Within PBEsol ΔSCF on r2SCAN geometries, the B-Sb pair (B_{Ge}–Sb_{Ge}) in alpha-Ge (at the measured lattice, charge 0, atom: Ge with 3 Ge at 2.44 to 2.46 Å and 1 Sb at 2.65 Å, 2.6 Å from the defect) (remark: such values missed their lab check; one k-point can split like atoms by about 0.3 eV) is found to have a ΔEB(Ge 2p) relative to the perfect crystal of 0.17 eV.